1. amorphous SiO2 with 4.1 OH per nm², dicobalt hexacarbonyl tert-butylacetylene adsorbed on a full inhibitor layer of (dimethylamino)trimethylsilane (bound by SiMe3(NMe2) + H* → SiC3H9* + C2H7N; 2.8 per nm²), less one molecule per cell,, 1.45 nm² cell: r2SCAN+rVV10 (remark: one patch of a glass that a learned potential made; the slab has a lower form) shortest distance from the molecule's H to the surface's O 2.47 Å, height of the precursor's Co above the undisturbed layer's top heavy atom 2.1 Å, net Bader charge of the adsorbed molecule -0.02 e